Simulation summary

HSE06 on r2SCAN geometries gives an In atom (bonded to 5 O and 1 H; to 5 O without the defect; 1.94 Å from the defect) at interstitial H (charge -1; as H on metal; nearest metals Zn at 1.7 Å, In at 1.9 Å, Ga at 2.9 Å, In at 3.1 Å and Ga at 3.5 Å) in amorphous InGaZnO4 (cooled at 270 K/ps) (remark: such values missed their lab check, which had only other elements; a learned potential made the glass; usually not the lowest form at this charge; includes a lasting rearrangement of the glass) a ¹¹⁵In quadrupole coupling C_Q (eQV_zz/h) of 121 MHz.
LAK on r2SCAN geometries predicts that an In atom (bonded to 6 O; 3.22 Å from the defect) at interstitial H (charge +1; as a hydroxyl; nearest metals In at 2.7 Å, In at 2.8 Å, In at 3.1 Å, In at 3.2 Å and In at 3.2 Å) in amorphous In2O3 (remark: such values missed their lab check, which had only other elements; a learned potential made the glass; includes a lasting rearrangement of the glass) has a ¹¹⁵In quadrupole coupling C_Q (eQV_zz/h) of -74 MHz.